Simulation summary

MgCdZnSe3 [P3m1], (11-20) surface, 6.2 Å film / DFT-LDA / CBM depth below vacuum 4.16 eV